Computed values

InScLa2O6 in P21/c by MACE-MPA-0 (machine-learned potential) => lowest Γ-point phonon frequency excluding acoustic modes (imaginary reported as negative) 82.57 cm-1
CoAuAgGa in P4mm by PET-OMat-S (machine-learned potential) => lowest Γ-point phonon frequency excluding acoustic modes (imaginary reported as negative) 78.73 cm-1